PBE with harmonic solubility and trapping gives H in a dilute Ir–Pd alloy (100 ppm Pd) subjected to −0.6 GPa at 480 °C (remark: positive pressure is hydrostatic tension) a common logarithm of the apparent Sieverts' law solubility coefficient in mol/(m³ √Pa) of -6.51. PBE with harmonic solubility and trapping predicts that H in Mo containing 1000 ppm Sc at 150 °C has a common logarithm of the apparent Sieverts' law solubility coefficient in mol/(m³ √Pa) of -6.66. PBE with harmonic solubility and trapping predicts that H in Ir containing 200 ppm Rh at 530 °C has a common logarithm of the apparent Sieverts' law solubility coefficient in mol/(m³ √Pa) of -6.05. PBE with harmonic solubility and trapping gives hydrogen in tungsten with 25 vacancies per million lattice sites at 500 °C under an applied −1 GPa (remark: positive pressure is hydrostatic tension) a common logarithm of the apparent Sieverts' law solubility coefficient in mol/(m³ √Pa) of -2.57.